Calculated properties

[EAM (force field)] rhombohedral Al3Ag3Ni in R3m, no. 160: volume = 16 Å3/atom
[DFT (LDA)] tetragonal Hg4ZnSe2Te3 in I-4m2, no. 119: volume = 29 Å3/atom